First-principles data

harmonic free energies on optB88-vdW//rev-vdW-DF2 predicts that NO* on Hf/N-terminated HfN(100) (simulation cell of 1.03 nm² in the surface plane) (remark: not checked against measurements; rough, and ignores reactions; a lower bound, as no denser layer was counted) has an equilibrium coverage at 200 °C and 10 Pa NO of 7.8 per nm², an equilibrium coverage at 300 °C and 10 Pa NO of 7.8 per nm² and an equilibrium coverage at 400 °C and 10 Pa NO of 7.8 per nm².